DFT results

Fe4Ir (No. 87) was studied in r2SCAN, where its magnetic polarization J equals 2.25 T and its electron spin polarisation at ε_F equals -18 %. Within r2SCAN+U, HoCrTeO6 (No. 163) is found to have a θ_CW without 4f moments of -32 K. Within r2SCAN, Ir2ZrSn (No. 194) is found to have a Zr 4d electron count per atom (filled states) of 2.9, a centre of gravity of the occupied Zr 4d states with respect to the Fermi energy of -2.59 eV, an Ir 5d electron count per atom (filled states) of 8.1, a centre of gravity of the occupied Ir 5d states with respect to the Fermi energy of -2.92 eV, a Sn 5s electron count per atom (filled states) of 1.3 and a centre of gravity of the occupied Sn 5s states with respect to the Fermi energy of -8.50 eV. cattierite (cobalt disulphide) was studied in r2SCAN, where its logarithmic volume derivative of the magnetic moment equals 0.83 and its bulk modulus B equals 117 GPa. Experimentally, CoS2 (Pa-3) has a bulk modulus of 118.3 GPa (cattierite, single crystal, isothermal, linear P-V fit to 3.6 GPa, static compression). DyRu2Zn20 (No. 227) was studied in r2SCAN, where its cell volume per atom equals 15.1 Å^3/atom. Within HSE06, Cs2Y2PuS6 (No. 12) is found to have a calculated band gap of 2.18 eV. InV4Te8 (No. 216) was studied in r2SCAN+rVV10, where its V NQCC (absolute value) equals 4.77 MHz and its frequency of the uppermost V NQR line equals 1.02 MHz. Within r2SCAN, MnInCr4S8 (No. 216) is found to have an abs. cross section per particle volume (small sphere in water, 400–700 nm) of 6.6 μm²/μm³ and an abs. cross section per particle volume (small sphere in water, 700–1350 nm) of 3.1 μm²/μm³. Within r2SCAN+U, CuMnO3 (No. 2) is found to have a formation energy of -1.43 eV atom⁻¹. Within r2SCAN, Ca2NiCuAs2 (No. 187) is found to have a stiffness matrix element C11 of 171 GPa, a stiffness matrix element C12 of 71.4 GPa, a stiffness matrix element C13 of 35.3 GPa, a stiffness matrix element C33 of 99.0 GPa and a stiffness matrix element C44 of 36.1 GPa. Within r2SCAN+rVV10, AgReCl4 (P-1) is found to have a density of states effective mass of holes of 3.8 m_e, an effective density of states at the valence band edge at room temperature of 1.8e+20 per cm³ and a splitting between the top valence band and the next same-spin band of 0.46 eV. Within r2SCAN + spin-orbit coupling, Ag3In(AsO4)2 (C2/m) is found to have a SOC-induced valence-band spin splitting of 0.00 meV, a spin-splitting coefficient α_VB of 0.00 eV Å, a conduction band spin-splitting energy of 0.00 meV and a spin-splitting parameter α of the conduction band of 0.00 eV Å. Cs2NaSmI6 (No. 225) was studied in r2SCAN+rVV10, where its average Bader charge of Cs equals 0.87 e, its average Bader charge of Na equals 0.86 e, its average Bader charge of Sm equals 1.89 e and its average Bader charge of I equals -0.75 e. Zr3C2O (C2/m) was studied in r2SCAN, where its density of states at the Fermi energy equals 0.26 per eV per atom. SrFeF5 (No. 14) was studied in r2SCAN+U shifted to the HSE06 gap, where its direct absorption edge (α = 1 μm⁻¹) equals 5.88 eV, its calculated absorption threshold measured from the band-gap energy equals 0.78 eV, its direct absorption edge (α = 10 μm⁻¹) equals 6.08 eV, its α_direct at λ = 589 nm equals 0.00 per μm and its maximum theoretical PV efficiency for a 0.5-micrometer-thick absorber (direct absorption only) equals 0.0 %. Within r2SCAN, MgGa4 (I4/mmm) is found to have a density of states at the Fermi energy of 0.31 per eV per atom. The 193Ir Mössbauer spectrum of Cs3Ir2H9 (No. 194) was studied in r2SCAN, where its chemical isomer shift of Ir relative to iridium metal equals 0.45 mm/s. Cs2Bi2PuS6 (No. 12) was studied in r2SCAN+rVV10, where its Bi NQCC (absolute value) equals 38.6 MHz and its frequency of the uppermost Bi NQR line equals 6.24 MHz. Within r2SCAN, LaNi2Ge (No. 51) is found to have a Ge 4s electron count per atom (filled states) of 1.4, a centre of gravity of the occupied Ge 4s states with respect to the Fermi energy of -8.88 eV, a Ge 4p electron count per atom (filled states) of 3.0 and a centre of gravity of the occupied Ge 4p states with respect to the Fermi energy of -2.92 eV. Within HSE06, KRhIO6 (P312) is found to have a calculated band gap of 1.83 eV. Within r2SCAN+rVV10, LiTlSnTe2 (No. 12) is found to have a Tl 6s electron count per atom (filled states) of 1.9, a Tl 6s-band center vs. VBM (occupied states) of -5.03 eV, a Tl 6p electron count per atom (filled states) of 1.2, a Sn 5s electron count per atom (filled states) of 1.7, a Sn 5s-band center vs. VBM (occupied states) of -6.26 eV and a Sn 5p electron count per atom (filled states) of 2.0. Within r2SCAN, Mn3GaC2 (P63/mmc) is found to have an abs. cross section per particle volume (small sphere in water, 400–700 nm) of 11 μm²/μm³ and an abs. cross section per particle volume (small sphere in water, 700–1350 nm) of 4.2 μm²/μm³. Within r2SCAN, Zr4InSbN2 (P-6m2) is found to have a real dielectric function ε_1(633 nm) of -0.88 and an optical dielectric constant (imaginary part, 633 nm) of 22. Within r2SCAN, ordered Mg0.5Zn0.5Zr3 (No. 200) is found to have an absorptive part of the interband relative permittivity at 0.5 eV of 110, an absorptive part of the interband relative permittivity at 0.75 eV of 68, an absorptive part of the interband relative permittivity at 1 eV of 51, an absorptive part of the interband relative permittivity at 1.25 eV of 53, an absorptive part of the interband relative permittivity at 1.5 eV of 28 and an absorptive part of the interband relative permittivity at 2 eV of 19.